Computed values

Compound & Space group & Case & Method & Remark & Result \\
\hline
Mn$_{3}$Co$_{2}$ & C2/c, #15 & (001)-oriented surface, 11.7 Å slab & DFT (PBEsol) & doubtful & DOS within ~0.2 eV of E$_{F}$ 1.310 states/eV per atom; spin polarization near the Fermi level -3.66 %; max. atomic spin moment m$_{s}$ 3.146 Bohr magnetons \\
TiNiSi-type MnCoGe & - & (010)-oriented surface, 5.6 Å slab & DFT (PBEsol) & doubtful & DOS within ~0.2 eV of E$_{F}$ 0.844 states/eV per atom; spin polarization near the Fermi level -26.06 % \\
SrRuPF & P4/nmm, #129 & (100)-oriented surface, 8.0 Å slab & r2SCAN+SOC & - & DOS within ~0.2 eV of E$_{F}$ 0.306 states/eV per atom \\
CoCu$_{4}$Al$_{5}$ & C2/m, #12 & (010)-oriented surface, 4.0 Å slab & HISS & - & DOS within ~0.2 eV of E$_{F}$ 0.308 states/eV per atom; spin polarization near the Fermi level 0.47 %; max. atomic spin moment m$_{s}$ 1.837 Bohr magnetons \\
BaPd$_{4}$B & Pnma, #62 & (001)-oriented surface, 17.9 Å slab & hybrid DFT (HSE06) & - & DOS within ~0.2 eV of E$_{F}$ 0.211 states/eV per atom \\
CaHg$_{2}$ & P6/mmm, #191 & (11-20)-oriented surface, 7.3 Å slab & hybrid DFT (HSE06) & doubtful & DOS within ~0.2 eV of E$_{F}$ 0.616 states/eV per atom \\
Ta$_{4}$Ru & I4/m, #87 & (110)-oriented surface, 5.1 Å slab & DFT (r2SCAN) & - & DOS within ~0.2 eV of E$_{F}$ 1.555 states/eV per atom \\
Fe$_{6}$Co & I4/mmm, #139 & - & BEEF-vdW & - & DOS within ~0.2 eV of E$_{F}$ 0.752 states/eV per atom; spin polarization near the Fermi level 31.74 %; max. atomic spin moment m$_{s}$ 2.570 Bohr magnetons \\
TaMo$_{5}$ & P-3m1, #164 & (11-20)-oriented surface, 8.9 Å slab & hybrid DFT (HSE06) & doubtful & DOS within ~0.2 eV of E$_{F}$ 0.535 states/eV per atom \\
BaZn$_{2}$AlGe & I4mm, #107 & - & HISS+SOC & - & DOS within ~0.2 eV of E$_{F}$ 0.265 states/eV per atom \\
Hf$_{3}$Pd$_{5}$ & P4/mmm, #123 & (110)-oriented surface, 9.6 Å slab & DFT (PBEsol) & - & DOS within ~0.2 eV of E$_{F}$ 0.618 states/eV per atom \\
Pd$_{3}$Al & I4/mcm, #140 & - & DFT (r2SCAN) & - & DOS within ~0.2 eV of E$_{F}$ 0.465 states/eV per atom \\
NiAuSnBi & P3m1, #156 & (11-20)-oriented surface, 8.4 Å slab & DFT (r2SCAN) & - & DOS within ~0.2 eV of E$_{F}$ 0.621 states/eV per atom \\
Au3In3Sn2 & Pmm2 & - & WC & - & DOS within ~0.2 eV of E$_{F}$ 0.404 states/eV per atom \\
Sc$_{4}$Pt$_{2}$Ag & R-3m, #166 & (0001)-oriented surface, 7.4 Å slab & DFT (r2SCAN) & - & DOS within ~0.2 eV of E$_{F}$ 0.589 states/eV per atom \\
ScZrZn$_{2}$ & Cmcm, #63 & (010)-oriented surface, 4.7 Å slab & r2SCAN+D3(BJ)-ATM & - & DOS within ~0.2 eV of E$_{F}$ 1.294 states/eV per atom \\
HfVO$_{4}$ & - & (001)-oriented film, thickness ≈ 10 Å, indexed as {110} in the underlying tetragonal cell & DFT (r2SCAN) & - & DOS within ~0.2 eV of E$_{F}$ 0.218 states/eV per atom; spin polarization near the Fermi level 100 %; max. atomic spin moment m$_{s}$ 1.203 Bohr magnetons \\
TiMo$_{8}$ & C2/m, #12 & (100)-oriented surface, 6.0 Å slab & DFT (LDA) & - & DOS within ~0.2 eV of E$_{F}$ 1.094 states/eV per atom \\
α-ZrSi & - & (110)-oriented surface, 8.3 Å slab & DFT (r2SCAN) & - & DOS within ~0.2 eV of E$_{F}$ 0.450 states/eV per atom \\
AuIn$_{6}$Bi$_{2}$ & P2/m, #10 & (100)-oriented surface, 13.4 Å slab & DFT (LDA) & - & DOS within ~0.2 eV of E$_{F}$ 0.451 states/eV per atom \\
Y5Ir4Ni & P4/mmm & (110) surface, 9.4 Å film & BLYP & - & DOS within ~0.2 eV of E$_{F}$ 0.543 states/eV per atom \\
SmSF & P4/nmm, #129 & (100)-oriented surface, 5.8 Å slab & DFT (PBEsol) & - & DOS within ~0.2 eV of E$_{F}$ 2.723 states/eV per atom; spin polarization near the Fermi level 99.77 %; max. atomic spin moment m$_{s}$ 5.184 Bohr magnetons \\
TiMo$_{6}$ & Fmmm, #69 & (100)-oriented surface, 7.8 Å slab & hybrid DFT (HSE06) & - & DOS within ~0.2 eV of E$_{F}$ 0.714 states/eV per atom \\
hcp Ca & - & (0001)-oriented surface, 19.2 Å slab & optB86b-vdW & - & DOS within ~0.2 eV of E$_{F}$ 1.426 states/eV per atom \\
Pd8GaTe2 & P-1 & (001) surface, 12.7 Å film & DFT (PBEsol) & - & DOS within ~0.2 eV of E$_{F}$ 0.453 states/eV per atom \\
Ti$_{6}$PtGe$_{2}$ & P-62m, #189 & (10-10)-oriented surface, 6.2 Å slab & DFT (r2SCAN) & - & DOS within ~0.2 eV of E$_{F}$ 1.333 states/eV per atom \\
Ti2Bi & I4/mmm & (100) surface, 10.2 Å film & BEEF-vdW & - & DOS within ~0.2 eV of E$_{F}$ 1.589 states/eV per atom \\
Mg$_{6}$RhBi$_{2}$ & P-62m, #189 & (10-10)-oriented surface, 7.0 Å slab & r2SCAN+SOC & - & DOS within ~0.2 eV of E$_{F}$ 0.272 states/eV per atom \\
Mg3ZnAl & C2/m & - & DFT (LDA) & - & DOS within ~0.2 eV of E$_{F}$ 0.312 states/eV per atom \\
CrRh$_{8}$ & - & (100)-oriented film, approximately 8 Å thick, {110} in cubic notation & DFT (LDA) & - & DOS within ~0.2 eV of E$_{F}$ 1.230 states/eV per atom \\
Pd$_{5}$Se$_{4}$ & P2$_{1}$/c, #14 & (010)-oriented surface, 4.6 Å slab & hybrid DFT (HSE06) & - & DOS within ~0.2 eV of E$_{F}$ 0.551 states/eV per atom \\
PtNiGa & C2/m, #12 & (110)-oriented surface, 10.2 Å slab & DFT (r2SCAN) & - & DOS within ~0.2 eV of E$_{F}$ 0.570 states/eV per atom \\